Ga_{Zn} (site 1 of 3) in orthorhombic Ba2PdZn4Ge3 (C222) (1 in 12) was studied in DFT-LDA, where its DOS within ~0.4 eV of EF equals 0.278 states/eV per atom.
Within HSE06 hybrid DFT, the (311) face of cubic IrSn2 (Fm-3m) (7.7 Å film) (remark: doubtful: it includes the strain energy of another functional's geometry) is found to have a surface energy σ of 1.30 J m⁻².
The (100) face of tetragonal MnPtCu2 (I4/mmm) (7.4 Å film) was studied in PBEsol+DMFT, where its maximum long-time d-shell magnetic moment in the paramagnetic phase equals 4.049 μB and its max. instantaneous d moment equals 4.115 μB.
Se_{As} (next to 4 Ga) in monoclinic InGa2AsSb2 (Pm) (1 in 4) was studied in r2SCAN meta-GGA, where its lattice constant a equals 7.543 Å, its cell length b equals 4.376 Å, its lattice parameter c equals 10.62 Å, its average bond length at the dopant site (4 nearest neighbors) equals 2.635 Å and its volume change per atom equals 1.626 %.
Within LAK, Cr substituting for V in Mg3VO4 (Pm-3m) (1 in 4) (remark: doubtful: the run may have ended in a false, metastable or unconverged electronic or spin state) is found to have a calculated width of the largest electronic gap close to EF of 1.497 eV and a calculated HOMO-LUMO energy gap ΔEHL of 0.000 eV.
Within r2SCAN meta-GGA, triclinic La4Al3GaO12 (P-1) (remark: doubtful) is found to have a directional harmonic mean hole mass ⟨1/mh*⟩⁻¹ of 1.552 m_0.
Within r2SCAN meta-GGA, hexagonal lanthanum platinum bismuthide (LaPtBi) (P63mc) is found to have a lattice constant a of 4.712 Å and a lattice parameter c of 8.298 Å.
Within GGA-PBEsol, neutral N_{i} in trigonal SrCaSi (P31m) (27-atom cell, from the pure elements) is found to have an energy of formation of -1.50 eV.
Within r2SCAN meta-GGA, Zn_{Ag} in alpha′-Ag3In (1 in 24) is found to have an average bond length at the dopant site (12 nearest neighbors) of 2.932 Å and a volume change per atom of -0.384 %.
Within GGA-PBEsol, ScZrPSe (R3m) is found to have a calculated E_gap of 0.00 eV.
Within SCAN, rhombohedral Au3O2 (R-3m) is found to have a calculated E_gap of 0.00 eV.
Within HSE12s, a nanosheet of rhombohedral Te2As2S (R-3m) (1 layer) is found to have an electron affinity (EA) of 3.82 eV.
A nanosheet of gamma-indium(II) selenide (R3m) (1 layer) was studied in r2SCAN+D3(BJ), where its mean NN distance equals 2.645 Å, its distance between the outermost atomic planes equals 5.335 Å and its lattice constant a equals 4.016 Å.
The (110) surface of Ga2SiS (I-42d) (5.9 Å film) was studied in PBEsol+D3(BJ), where its calculated E_gap equals 0.23 eV.
Within DFT-LDA, neutral Hf_{V} in cubic HfZrV4 (F-43m) (24-atom cell) is found to have a DOS within ~0.4 eV of EF of 1.750 states/eV per atom.
Within PET-OMat-S (machine-learned potential), tetragonal Pt2Ni3Pd3Ge4Si4 (I4mm) is found to have a G_VRH of 41.19 GPa, a Hill Young's modulus EH of 112.6 GPa, a max. Γ phonon freq. (computed cell) of 382.7 cm^-1, an alloy formation enthalpy from the Pmm2 parent compounds PtNi3Ge2Si2 and PtPd3Ge2Si2 of 18.14 meV/atom, a Poisson's ratio (Hill) of 0.367 and a longitudinal wave velocity of the polycrystalline aggregate of 4.586 km s⁻¹.
Within MACE-MPA-0 (machine-learned potential), Ti_{Lu} in pyrochlore lutetium stannate (1 in 8) is found to have a ΔE_sub of 3.16 eV.
Within BLYP, Sn substituting for Tl in TlPO4 (Cmcm) (1 in 6) (remark: doubtful: it includes the strain energy of another functional's geometry) is found to have a ΔE_sub of -2.12 eV.
Within HSE06 hybrid DFT, the (010) face of orthorhombic Ag5Cu4 (Fmmm) (8.1 Å film) (remark: doubtful: it includes the strain energy of another functional's geometry) is found to have a surface energy σ of 0.99 J m⁻².
Within r2SCAN meta-GGA, rock-salt HgTe (Fm-3m) is found to have a DOS within ~0.4 eV of EF of 0.526 states/eV per atom.
Within r2SCAN+rVV10, the (10-10) face of hexagonal Ca6NiAs2 (P-62m) (13.6 Å film) is found to have a work function Φ of 2.52 eV.
Sb_{Nb} (site 1 of 2) in rhombohedral Nb3CN2 (R32) (1 in 24) was studied in HSE06 hybrid DFT, where its ΔE_sub equals 6.81 eV.
Within r2SCAN meta-GGA, the (001) face of tetragonal HfFeGe (P4/nmm) (12.4 Å film) is found to have a work function Φ of 3.53 eV.
Within GGA-PBEsol, neutral N_{C} in rhombohedral Zr3TaC2N2 (R-3m) (32-atom cell) is found to have a DOS within ~0.4 eV of EF of 0.298 states/eV per atom.